## fluorinated m-HfO2(-111) at a coverage of 18.3 F atoms nm⁻², surface Hf atom (bonded to 6 F, and to N of the adsorbate; 0.2 Å below the adsorbate-free surface's top heavy atom) beside intact adsorbed HfCp(NMe2)3, surface concentration Γ = 0.76 nm⁻²
r2SCAN+rVV10 results
remark: the surface is metastable, as it has a lower form; a bond of the surface opens
shortest Hf–F bond: 1.91 angstrom
length of the longest hafnium–fluorine bond: 2.28 angstrom
Hf–N bond length to the adsorbate: 2.12 angstrom